Within WC, cubic AgAlF₆Tl₂ (Fm3̄m) (remark: doubtful: it includes the strain energy of another functional's geometry) is found to have a formation energy of -2.38 eV per atom. monoclinic Cd₃HgS₃Se (Pm) was studied in r2SCAN+D4, where its harmonic mean of the directional hole effective masses equals 0.270 m_0. orthorhombic Ca₂S₄Th (Cmmm) was studied in LDA, where its calculated bandgap energy equals 2.20 eV. tetragonal Sc₂Te (I4/mmm) (under biaxial strain of +3% in the (001) plane, other dimensions fixed) was studied in HSE (remark: without LO-TO splitting), where its highest Γ-point phonon frequency equals 278 cm^-1.